DFT results

Compound & Symmetry & Theory & Remark & Result \\
\hline
orthorhombic BaLaCuTe$_{2}$Se & Cmcm, #63 & r2SCAN+rVV10 & - & per-axis rms displacement of Ba atoms from equilibrium at 0 K 0.042 Å; per-axis rms displacement of La atoms from equilibrium at 0 K 0.037 Å; per-axis rms displacement of Cu atoms from equilibrium at 0 K 0.062 Å; per-axis rms displacement of Te atoms from equilibrium at 0 K 0.040 Å; per-axis rms displacement of Se atoms from equilibrium at 0 K 0.044 Å \\
monoclinic thallium tetrachloroaurate & C2/c, #15 & r2SCAN+rVV10 & - & per-axis rms displacement of Tl atoms from equilibrium at 0 K 0.050 Å; per-axis rms displacement of Au atoms from equilibrium at 0 K 0.040 Å; per-axis rms displacement of Cl atoms from equilibrium at 0 K 0.065 Å \\
SrMgSi2 & Pnma & r2SCAN meta-GGA & - & per-axis rms displacement of Sr atoms from equilibrium at 0 K 0.043 Å; per-axis rms displacement of Mg atoms from equilibrium at 0 K 0.058 Å; per-axis rms displacement of Si atoms from equilibrium at 0 K 0.053 Å \\
tetragonal YPt$_{2}$Si$_{2}$ & P4/nmm, #129 & r2SCAN meta-GGA & - & per-axis rms displacement of Y atoms from equilibrium at 0 K 0.039 Å; per-axis rms displacement of Pt atoms from equilibrium at 0 K 0.032 Å; per-axis rms displacement of Si atoms from equilibrium at 0 K 0.047 Å \\
hexagonal lanthanum oxysulfide & P$\bar{3}$m1, #164 & r2SCAN meta-GGA & - & per-axis rms displacement of La atoms from equilibrium at 0 K 0.032 Å; per-axis rms displacement of O atoms from equilibrium at 0 K 0.059 Å; per-axis rms displacement of S atoms from equilibrium at 0 K 0.051 Å \\
cubic Cr$_{4}$SiSe$_{8}$ & F$\bar{4}$3m, #216 & r2SCAN meta-GGA & - & per-axis rms displacement of Cr atoms from equilibrium at 0 K 0.044 Å; per-axis rms displacement of Si atoms from equilibrium at 0 K 0.048 Å; per-axis rms displacement of Se atoms from equilibrium at 0 K 0.041 Å \\
monoclinic cesium uranyl chloride & C2/m, #12 & r2SCAN+rVV10 & - & per-axis rms displacement of Cs atoms from equilibrium at 0 K 0.051 Å; per-axis rms displacement of U atoms from equilibrium at 0 K 0.037 Å; per-axis rms displacement of O atoms from equilibrium at 0 K 0.075 Å; per-axis rms displacement of Cl atoms from equilibrium at 0 K 0.067 Å \\
rhombohedral BiSb$_{3}$Te$_{6}$ & R3m, #160 & r2SCAN+rVV10 & - & per-axis rms displacement of Bi atoms from equilibrium at 0 K 0.038 Å; per-axis rms displacement of Sb atoms from equilibrium at 0 K 0.044 Å; per-axis rms displacement of Te atoms from equilibrium at 0 K 0.041 Å \\
Rb2MnCrS4 & Fddd & r2SCAN+rVV10 & - & per-axis rms displacement of Rb atoms from equilibrium at 0 K 0.057 Å; per-axis rms displacement of Mn atoms from equilibrium at 0 K 0.053 Å; per-axis rms displacement of Cr atoms from equilibrium at 0 K 0.047 Å; per-axis rms displacement of S atoms from equilibrium at 0 K 0.061 Å \\
Ca3BiO3Cl3 & Pnma & r2SCAN meta-GGA & - & per-axis rms displacement of Ca atoms from equilibrium at 0 K 0.054 Å; per-axis rms displacement of Bi atoms from equilibrium at 0 K 0.033 Å; per-axis rms displacement of O atoms from equilibrium at 0 K 0.059 Å; per-axis rms displacement of Cl atoms from equilibrium at 0 K 0.064 Å \\
MgCu2-type BaRh$_{2}$ & - & r2SCAN meta-GGA & - & per-axis rms displacement of Ba atoms from equilibrium at 0 K 0.038 Å; per-axis rms displacement of Rh atoms from equilibrium at 0 K 0.043 Å \\
Sr2TmSbO6 & P21/c & r2SCAN meta-GGA & - & per-axis rms displacement of Sr atoms from equilibrium at 0 K 0.041 Å; per-axis rms displacement of Tm atoms from equilibrium at 0 K 0.028 Å; per-axis rms displacement of Sb atoms from equilibrium at 0 K 0.027 Å; per-axis rms displacement of O atoms from equilibrium at 0 K 0.059 Å \\
orthorhombic Zn$_{2}$VN$_{3}$ & Cmc2$_{1}$, #36 & r2SCAN meta-GGA & - & per-axis rms displacement of Zn atoms from equilibrium at 0 K 0.042 Å; per-axis rms displacement of V atoms from equilibrium at 0 K 0.036 Å; per-axis rms displacement of N atoms from equilibrium at 0 K 0.053 Å \\
SrYCuSe2S & Cmcm & r2SCAN meta-GGA & - & per-axis rms displacement of Sr atoms from equilibrium at 0 K 0.047 Å; per-axis rms displacement of Y atoms from equilibrium at 0 K 0.040 Å; per-axis rms displacement of Cu atoms from equilibrium at 0 K 0.052 Å; per-axis rms displacement of Se atoms from equilibrium at 0 K 0.042 Å; per-axis rms displacement of S atoms from equilibrium at 0 K 0.050 Å \\
hexagonal perovskite rubidium magnesium hydride & P6$_{3}$/mmc, #194 & r2SCAN meta-GGA & - & per-axis rms displacement of Rb atoms from equilibrium at 0 K 0.049 Å; per-axis rms displacement of Mg atoms from equilibrium at 0 K 0.058 Å; per-axis rms displacement of H atoms from equilibrium at 0 K 0.147 Å \\
HfCoP & Pnma & r2SCAN meta-GGA & - & per-axis rms displacement of Hf atoms from equilibrium at 0 K 0.027 Å; per-axis rms displacement of Co atoms from equilibrium at 0 K 0.038 Å; per-axis rms displacement of P atoms from equilibrium at 0 K 0.042 Å \\
MgTa2O6 & Pbcn & r2SCAN meta-GGA & - & per-axis rms displacement of Mg atoms from equilibrium at 0 K 0.050 Å; per-axis rms displacement of Ta atoms from equilibrium at 0 K 0.027 Å; per-axis rms displacement of O atoms from equilibrium at 0 K 0.053 Å \\
CaFeTeO6 & P-31c & r2SCAN+U & Force constants that were fitted to randomly displaced supercells do give a clearly imaginary mode, which these waves may have missed & per-axis rms displacement of Ca atoms from equilibrium at 0 K 0.049 Å; per-axis rms displacement of Fe atoms from equilibrium at 0 K 0.038 Å; per-axis rms displacement of Te atoms from equilibrium at 0 K 0.031 Å; per-axis rms displacement of O atoms from equilibrium at 0 K 0.056 Å \\
monoclinic Cs$_{2}$CeBr$_{4}$Cl$_{2}$ & C2/m, #12 & r2SCAN+rVV10 & - & per-axis rms displacement of Cs atoms from equilibrium at 0 K 0.054 Å; per-axis rms displacement of Ce atoms from equilibrium at 0 K 0.040 Å; per-axis rms displacement of Br atoms from equilibrium at 0 K 0.057 Å; per-axis rms displacement of Cl atoms from equilibrium at 0 K 0.073 Å \\
SrCaN2 & C2/m & r2SCAN meta-GGA & - & per-axis rms displacement of Sr atoms from equilibrium at 0 K 0.041 Å; per-axis rms displacement of Ca atoms from equilibrium at 0 K 0.048 Å; per-axis rms displacement of N atoms from equilibrium at 0 K 0.065 Å \\
V2CP MAX phase & P63/mmc & r2SCAN meta-GGA & - & per-axis rms displacement of V atoms from equilibrium at 0 K 0.037 Å; per-axis rms displacement of C atoms from equilibrium at 0 K 0.050 Å; per-axis rms displacement of P atoms from equilibrium at 0 K 0.042 Å \\
rhombohedral YNi$_{3}$ & R$\bar{3}$m, #166 & r2SCAN meta-GGA & - & per-axis rms displacement of Y atoms from equilibrium at 0 K 0.039 Å; per-axis rms displacement of Ni atoms from equilibrium at 0 K 0.042 Å \\
orthorhombic La$_{3}$Gd$_{5}$O$_{12}$ & I2$_{1}$2$_{1}$2$_{1}$, #24 & r2SCAN meta-GGA & - & per-axis rms displacement of La atoms from equilibrium at 0 K 0.033 Å; per-axis rms displacement of Gd atoms from equilibrium at 0 K 0.030 Å; per-axis rms displacement of O atoms from equilibrium at 0 K 0.058 Å \\
orthorhombic Ba$_{4}$TeSe$_{3}$ & Pmmm, #47 & r2SCAN+rVV10 & - & per-axis rms displacement of Ba atoms from equilibrium at 0 K 0.041 Å; per-axis rms displacement of Te atoms from equilibrium at 0 K 0.041 Å; per-axis rms displacement of Se atoms from equilibrium at 0 K 0.048 Å \\